Simulation summary

| Compound | System | Functional | Remark | Result |
|---|---|---|---|---|
| elementary step SiBr3I* + * → SiBr3* + I* on Mo3Si(110) with Si termination | - | harmonic transition-state theory on r2SCAN+rVV10//rev-vdW-DF2 | the same calculation in rev-vdW-DF2 missed its lab check on barriers; DFT didn't follow the whole path | log10 of the forward rate constant in s⁻¹ (200 °C) 11.5; log10 of the forward rate constant in s⁻¹ (300 °C) 11.7; log10 of the forward rate constant in s⁻¹ (400 °C) 11.8; log10 of the backward rate constant in s⁻¹ (300 °C, per site at unit coverages) -2.1; log10 of the reaction probability per collision from the gas (300 °C) 0.0 |
| the reaction MoO(NH)Cl4* → MoOCl4* + NH* on Mo/N-terminated β-Mo2N(001) | - | harmonic transition-state theory on optB88-vdW//rev-vdW-DF2 | the same calculation in rev-vdW-DF2 missed its lab check on barriers | log10 of the forward rate constant in s⁻¹ (200 °C) 8.0; log10 of the forward rate constant in s⁻¹ (300 °C) 8.8; log10 of the forward rate constant in s⁻¹ (400 °C) 9.3; log10 of the backward rate constant in s⁻¹ (300 °C, per site at unit coverages) -10.5 |
| scission of surface-bound COOH into surface-bound CO and OH on the Al/Co termination of CoAl(110) | - | harmonic transition-state theory on RPBE//rev-vdW-DF2 | - | log10 of the forward rate constant in s⁻¹ (200 °C) 8.5; log10 of the forward rate constant in s⁻¹ (300 °C) 9.3; log10 of the forward rate constant in s⁻¹ (400 °C) 9.9; log10 of the backward rate constant in s⁻¹ (300 °C, per site at unit coverages) -3.0 |
| the reaction Ru(EtCp)(dmpd)* → Ru(EtCp)* + dmpd* on Ru(0001) precovered with 5.0 O per nm² | 1.59 nm² cell, dmpd: 2,4-dimethylpentadienyl | harmonic transition-state theory on rev-vdW-DF2 | this method missed its lab check on clean surfaces' barriers; the barrier may be too high, as the path starts above the reactants' lowest state; the path may rise further; only an estimate, as no saddle converged; may be too fast, as any rise to the separated fragments isn't counted | log10 of the forward rate constant in s⁻¹ (200 °C) -7.2; log10 of the forward rate constant in s⁻¹ (300 °C) -3.9; log10 of the forward rate constant in s⁻¹ (400 °C) -1.6; log10 of the reaction probability per collision from the gas (300 °C, if the layer doesn't block it) -8.1 |
| reaction C2* → 2 C* on Si-terminated PtSi(011) (axes b < a < c) | - | harmonic transition-state theory on RPBE//rev-vdW-DF2 | the surface itself rearranges | log10 of the forward rate constant in s⁻¹ (200 °C) -17.0; log10 of the forward rate constant in s⁻¹ (300 °C) -11.8; log10 of the forward rate constant in s⁻¹ (400 °C) -8.2; log10 of the backward rate constant in s⁻¹ (300 °C, per site at unit coverages) 3.9 |
| surface reaction CHNH2_ads → NH2_ads + CH_ads over Mo(110) | - | harmonic transition-state theory on rev-vdW-DF2 | this method missed its lab check on barriers | log10 of the forward rate constant in s⁻¹ (200 °C) 7.4; log10 of the forward rate constant in s⁻¹ (300 °C) 8.5; log10 of the forward rate constant in s⁻¹ (400 °C) 9.3; log10 of the backward rate constant in s⁻¹ (300 °C, per site at unit coverages) -4.1 |
| reaction Ir(EtCp)* → Ir* + (EtCp)* on Al/Ir-terminated IrAl(110) | - | harmonic transition-state theory on RPBE//rev-vdW-DF2 | the barrier may be too low, as DFT didn't follow the whole path; a much lower path may exist; DFT didn't follow the whole path | log10 of the forward rate constant in s⁻¹ (200 °C) -16.5; log10 of the forward rate constant in s⁻¹ (300 °C) -11.5; log10 of the forward rate constant in s⁻¹ (400 °C) -8.0; log10 of the backward rate constant in s⁻¹ (300 °C, per site at unit coverages) 1.3 |
| the reaction Ni(tmeda)* → Ni* + tmeda* on Si-terminated NiSi2(111) | tmeda: tetramethylethylenediamine | harmonic transition-state theory on rev-vdW-DF2 | this method missed its lab check on barriers | log10 of the forward rate constant in s⁻¹ (200 °C) 7.9; log10 of the forward rate constant in s⁻¹ (300 °C) 8.7; log10 of the forward rate constant in s⁻¹ (400 °C) 9.4; log10 of the backward rate constant in s⁻¹ (300 °C, per site at unit coverages) 9.9 |
| bimolecular surface reaction of Zn(C2H5)2 and IrF6 adsorbates to Zn(C2H5)2F and IrF5 adsorbates on the (111) face of iridium | - | harmonic transition-state theory on RPBE//rev-vdW-DF2 | the path may rise further; only an estimate, as no saddle converged; a reactant or product has no intact minimum | log10 of the forward rate constant in s⁻¹ (200 °C, per site at unit coverages) 2.2; log10 of the forward rate constant in s⁻¹ (300 °C, per site at unit coverages) 4.0; log10 of the forward rate constant in s⁻¹ (400 °C, per site at unit coverages) 5.3 |
| reaction Ti(CH3CH(CH3)O)4(NH)* → Ti(CH3CH(CH3)O)4* + NH* on N/Ti-terminated TiN(100) | - | harmonic transition-state theory on optB88-vdW//rev-vdW-DF2 | the same calculation in rev-vdW-DF2 missed its lab check on barriers; the barrier may be too low, as DFT didn't follow the whole path | log10 of the forward rate constant in s⁻¹ (200 °C) -5.4; log10 of the forward rate constant in s⁻¹ (300 °C) -2.3; log10 of the forward rate constant in s⁻¹ (400 °C) -0.1; log10 of the backward rate constant in s⁻¹ (300 °C, per site at unit coverages) 2.8 |
| reaction cyclo[CH(SiH2)CHCHCHCH]* → cyclo[CH(SiH)CHCHCHCH]* + H* on Si-terminated C49-TiSi2(021) (axes a < c < b) | - | harmonic transition-state theory on optB88-vdW//rev-vdW-DF2 | the same calculation in rev-vdW-DF2 missed its lab check on barriers; the saddle has no imaginary mode on a rigid slab; the surface itself rearranges; the barrier may be too low, as DFT didn't follow the whole path | log10 of the forward rate constant in s⁻¹ (200 °C) 9.3; log10 of the forward rate constant in s⁻¹ (300 °C) 9.9; log10 of the forward rate constant in s⁻¹ (400 °C) 10.4; log10 of the backward rate constant in s⁻¹ (300 °C, per site at unit coverages) 4.7 |
| CCH2CH2CH(O)CHC* dissociation to CCHCH2CH(O)CHC* + H* at the (110) surface of tungsten | - | harmonic transition-state theory on r2SCAN+rVV10//rev-vdW-DF2 | the same calculation in rev-vdW-DF2 missed its lab check on barriers | log10 of the forward rate constant in s⁻¹ (200 °C) 10.1; log10 of the forward rate constant in s⁻¹ (300 °C) 10.7; log10 of the forward rate constant in s⁻¹ (400 °C) 11.1; log10 of the backward rate constant in s⁻¹ (300 °C, per site at unit coverages) 6.8 |
| the reaction AlH(CH3)2* + RhCl3* → AlH(CH3)2Cl* + RhCl2* on Al/Rh-terminated RhAl(110) | - | harmonic transition-state theory on rev-vdW-DF2 | this method missed its lab check on barriers; a bond is so stretched that an adsorbate may be little more than its pieces; the saddle is only one stage's, and another may be higher; DFT didn't follow the whole path | log10 of the forward rate constant in s⁻¹ (200 °C, per site at unit coverages) 10.5; log10 of the forward rate constant in s⁻¹ (300 °C, per site at unit coverages) 10.7; log10 of the forward rate constant in s⁻¹ (400 °C, per site at unit coverages) 10.9; log10 of the backward rate constant in s⁻¹ (300 °C, per site at unit coverages) 3.6 |
| reaction CH3CH(CH3)NCH(O)CHNCH(CH3)CH3* → iPr-dad* + O* on Ni(111) | iPr-dad: 1,4-diisopropyl-1,4-diazabutadiene | harmonic transition-state theory on rev-vdW-DF2 | this method missed its lab check on barriers | log10 of the forward rate constant in s⁻¹ (200 °C) 8.9; log10 of the forward rate constant in s⁻¹ (300 °C) 9.6; log10 of the forward rate constant in s⁻¹ (400 °C) 10.1; log10 of the backward rate constant in s⁻¹ (300 °C, per site at unit coverages) -0.1 |
| the reaction HCO* → CO* + H* on Rh(111) | - | harmonic transition-state theory on RPBE//rev-vdW-DF2 | - | log10 of the forward rate constant in s⁻¹ (200 °C) 10.2; log10 of the forward rate constant in s⁻¹ (300 °C) 10.8; log10 of the forward rate constant in s⁻¹ (400 °C) 11.2; log10 of the backward rate constant in s⁻¹ (300 °C, per site at unit coverages) -0.7 |
| elementary step SiBrI2* + * → SiI2* + Br* on TaSi2(10-12) with Si termination | - | harmonic transition-state theory on rev-vdW-DF2 | this method missed its lab check on barriers | log10 of the forward rate constant in s⁻¹ (200 °C) 9.7; log10 of the forward rate constant in s⁻¹ (300 °C) 10.2; log10 of the forward rate constant in s⁻¹ (400 °C) 10.5; log10 of the backward rate constant in s⁻¹ (300 °C, per site at unit coverages) 7.8 |
| elementary step CH3N* + * → CH3* + N* on CoSi2(111) with Si termination | - | harmonic transition-state theory on optB88-vdW//rev-vdW-DF2 | the same calculation in rev-vdW-DF2 missed its lab check on barriers; the surface itself rearranges | log10 of the forward rate constant in s⁻¹ (200 °C) -10.3; log10 of the forward rate constant in s⁻¹ (300 °C) -6.3; log10 of the forward rate constant in s⁻¹ (400 °C) -3.4 |
| elementary step CH2OH* + * → HCHO* + H* on Al3Ti(110) with Al termination | - | harmonic transition-state theory on optB88-vdW//rev-vdW-DF2 | the same calculation in rev-vdW-DF2 missed its lab check on barriers | log10 of the forward rate constant in s⁻¹ (200 °C) 7.7; log10 of the forward rate constant in s⁻¹ (300 °C) 8.5; log10 of the forward rate constant in s⁻¹ (400 °C) 9.1; log10 of the backward rate constant in s⁻¹ (300 °C, per site at unit coverages) 4.1 |
| the reaction iPr-dad* → CH3CH(CH3)NCHCHNC(CH3)CH3* + H* on Ni/Si-terminated NiSi(111) | iPr-dad: 1,4-diisopropyl-1,4-diazabutadiene | harmonic transition-state theory on rev-vdW-DF2 | this method missed its lab check on barriers; the surface itself rearranges | log10 of the forward rate constant in s⁻¹ (200 °C) 0.8; log10 of the forward rate constant in s⁻¹ (300 °C) 3.0; log10 of the forward rate constant in s⁻¹ (400 °C) 4.5; log10 of the backward rate constant in s⁻¹ (300 °C, per site at unit coverages) 3.2 |
| SiBrN(CH3)2(a) → N(CH3)2(a) + SiBr(a) at the Si-terminated NbSi2(10-12) surface | - | harmonic transition-state theory on optB88-vdW//rev-vdW-DF2 | the same calculation in rev-vdW-DF2 missed its lab check on barriers | log10 of the forward rate constant in s⁻¹ (200 °C) 9.3; log10 of the forward rate constant in s⁻¹ (300 °C) 10.0; log10 of the forward rate constant in s⁻¹ (400 °C) 10.5; log10 of the backward rate constant in s⁻¹ (300 °C, per site at unit coverages) 7.0 |
| SiHI3(ads) → SiI3(ads) + H(ads) on Si-terminated tetragonal MoSi2(112) | - | harmonic transition-state theory on RPBE//rev-vdW-DF2 | a pose with a barely broken bond is lower; further bonds break past the saddle; the reactant is unbound in this method, so this means little | log10 of the forward rate constant in s⁻¹ (200 °C) 11.4; log10 of the forward rate constant in s⁻¹ (300 °C) 11.8; log10 of the forward rate constant in s⁻¹ (400 °C) 12.0 |
| cyclo[C(CH2CH3)(SiI3)CHCHCHCH](ad) → C2H5C5H4(ad) + SiI3(ad) step on the mixed Ru/Si termination of CsCl-type RuSi(110) | - | harmonic transition-state theory on optB88-vdW//rev-vdW-DF2 | the same calculation in rev-vdW-DF2 missed its lab check on barriers; a lower path, on which other bonds change too, may exist; only an estimate, as no saddle converged | log10 of the forward rate constant in s⁻¹ (200 °C) 6.2; log10 of the forward rate constant in s⁻¹ (300 °C) 7.2; log10 of the forward rate constant in s⁻¹ (400 °C) 8.0; log10 of the backward rate constant in s⁻¹ (300 °C, per site at unit coverages) -6.8; log10 of the reaction probability per collision from the gas (300 °C) 0.0 |
| bond cleavage in SiCl2SiCl3* yielding SiCl3* and SiCl2* on the Sc/Si-terminated (010) facet of ScSi (axes chosen so that c < a < b) | - | harmonic transition-state theory on RPBE//rev-vdW-DF2 | a bond is so stretched that an adsorbate may be little more than its pieces; only an estimate, as no saddle converged; further bonds break past the saddle | log10 of the forward rate constant in s⁻¹ (200 °C) 13.0; log10 of the forward rate constant in s⁻¹ (300 °C) 13.1; log10 of the forward rate constant in s⁻¹ (400 °C) 13.1 |
| surface reaction AlClI2* → AlI2* + Cl* on the Al-terminated γ-TiAl(110) surface | - | harmonic transition-state theory on r2SCAN+rVV10//rev-vdW-DF2 | the same calculation in rev-vdW-DF2 missed its lab check on barriers; the slab's lower magnetic state isn't used | log10 of the forward rate constant in s⁻¹ (200 °C) 10.6; log10 of the forward rate constant in s⁻¹ (300 °C) 11.0; log10 of the forward rate constant in s⁻¹ (400 °C) 11.2; log10 of the backward rate constant in s⁻¹ (300 °C, per site at unit coverages) 11.7; log10 of the reaction probability per collision from the gas (300 °C) 0.0 |
| chlorine transfer to the surface (AlCl3* → AlCl2* + Cl*) on θ-CuAl2(001) with Al termination and an initial Cu adatom density of 21.9 nm⁻² | 1.46 nm² cell | harmonic transition-state theory on RPBE//rev-vdW-DF2 | the surface itself rearranges; the layer rearranges into a lower form than its reference; an adsorbed state may be short-lived; the layer has a lower arrangement that the search missed; the barrier may be too high, as the path starts above the reactants' lowest state; the saddle has no imaginary mode on a rigid slab; counts from the reactant's rearranged layer; the top may be too high, as its layer is in a higher form than the reactant's; the layer is metastable; the saddle is mainly another motion than the bond's breaking; may be too fast, as any rise to the separated fragments isn't counted | log10 of the forward rate constant in s⁻¹ (200 °C) -3.2; log10 of the forward rate constant in s⁻¹ (300 °C) -0.5; log10 of the forward rate constant in s⁻¹ (400 °C) 1.5 |
| reaction Sc(Me-amd)3* + H* → Sc(Me-amd)2* + HMe-amd* on Al/Sc-terminated Al3Sc(111) | HMe-amd: N,N'-dimethylacetamidine, Me-amd: N,N'-dimethylacetamidinate | harmonic transition-state theory on rev-vdW-DF2 | this method missed its lab check on barriers; the saddle is only one stage's, and another may be higher; DFT didn't follow the whole path | log10 of the forward rate constant in s⁻¹ (200 °C, per site at unit coverages) 0.1; log10 of the forward rate constant in s⁻¹ (300 °C, per site at unit coverages) 2.4; log10 of the forward rate constant in s⁻¹ (400 °C, per site at unit coverages) 4.1; log10 of the backward rate constant in s⁻¹ (300 °C, per site at unit coverages) 5.2 |
| H2O* dissociation to OH* + H* at the (0001) surface of cobalt | - | harmonic transition-state theory on RPBE//rev-vdW-DF2 | - | log10 of the forward rate constant in s⁻¹ (200 °C) 2.8; log10 of the forward rate constant in s⁻¹ (300 °C) 4.5; log10 of the forward rate constant in s⁻¹ (400 °C) 5.7; log10 of the backward rate constant in s⁻¹ (300 °C, per site at unit coverages) 1.6; log10 of the reaction probability per collision from the gas (300 °C) -10.4 |
| surface reaction CH3CH(CH3)NC(CH3)NC(CH2)CH2* + O* ⟶ CH3C(CH3)NC(CH3)NC(CH2)CH2* + OH* on the Cu(111) slab | - | harmonic transition-state theory on rev-vdW-DF2 | this method missed its lab check on barriers | log10 of the forward rate constant in s⁻¹ (200 °C, per site at unit coverages) 4.1; log10 of the forward rate constant in s⁻¹ (300 °C, per site at unit coverages) 5.7; log10 of the forward rate constant in s⁻¹ (400 °C, per site at unit coverages) 6.8; log10 of the backward rate constant in s⁻¹ (300 °C, per site at unit coverages) 4.7 |
| the reaction TaNF2* → TaNF* + F* on N-terminated ε-TaN(10-11) | - | harmonic transition-state theory on r2SCAN+rVV10//rev-vdW-DF2 | the same calculation in rev-vdW-DF2 missed its lab check on barriers | log10 of the forward rate constant in s⁻¹ (200 °C) 5.7; log10 of the forward rate constant in s⁻¹ (300 °C) 7.0; log10 of the forward rate constant in s⁻¹ (400 °C) 7.9; log10 of the backward rate constant in s⁻¹ (300 °C, per site at unit coverages) 5.6 |
| the reaction AlBr3* → AlBr2* + Br* on Al-terminated Al3Ta(110) | - | harmonic transition-state theory on r2SCAN+rVV10//rev-vdW-DF2 | the same calculation in rev-vdW-DF2 missed its lab check on barriers | log10 of the forward rate constant in s⁻¹ (200 °C) 7.8; log10 of the forward rate constant in s⁻¹ (300 °C) 8.7; log10 of the forward rate constant in s⁻¹ (400 °C) 9.2; log10 of the backward rate constant in s⁻¹ (300 °C, per site at unit coverages) 11.5; log10 of the reaction probability per collision from the gas (300 °C) 0.0 |
| elementary step CH3NH2* → CH2NH2* + H* on the Si-terminated (011) surface of MnP-type RhSi (axes b < a < c) | - | harmonic transition-state theory on rev-vdW-DF2 | this method missed its lab check on barriers | log10 of the forward rate constant in s⁻¹ (200 °C) -1.9; log10 of the forward rate constant in s⁻¹ (300 °C) 0.5; log10 of the forward rate constant in s⁻¹ (400 °C) 2.2; log10 of the backward rate constant in s⁻¹ (300 °C, per site at unit coverages) 5.2; log10 of the reaction probability per collision from the gas (300 °C) -4.2 |
| decomposition of chemisorbed or physisorbed CH3NCH to surface-bound CH2NCH and H on Hf/N-terminated HfN(100) | - | harmonic transition-state theory on r2SCAN+rVV10//rev-vdW-DF2 | the same calculation in rev-vdW-DF2 missed its lab check on barriers; the program warned about an electronic state | log10 of the forward rate constant in s⁻¹ (200 °C) 1.9; log10 of the forward rate constant in s⁻¹ (300 °C) 3.8; log10 of the forward rate constant in s⁻¹ (400 °C) 5.1; log10 of the backward rate constant in s⁻¹ (300 °C, per site at unit coverages) 5.4 |